Calculations on R3̄m Al₄C₃(0001) grown on Pnma Ca₂Si(100) with r²SCAN+rVV10 with HSE06 band edges yield a VBO (Al₄C₃ relative to Ca₂Si) of -1.75 eV and a CBO (Al₄C₃ relative to Ca₂Si) of -0.279 eV.

With r²SCAN+rVV10, we obtain for Fd3̄m Si(111) deposited on P1̄ Bi₄O₇(010) a W_sep of 2.30 J/m², a shortest interfacial contact distance of 1.63 angstrom and an interfacial dipole energy of 1.00 eV.

Calculations on I4₁/amd Mo₂N(001) deposited on P6̄m2 WC(101̄0), coincidence cell 2 with r²SCAN+rVV10 yield a W_sep of 4.26 J/m², a shortest interfacial contact distance of 2.02 angstrom and a contact potential difference (CPD) of -1.87 eV.

With r²SCAN+rVV10, we obtain for Fm-3m NdTe(100) on R3m MoS2(0001) (remark: this method failed a lab check: work of separation) a W_sep of 0.639 J/m².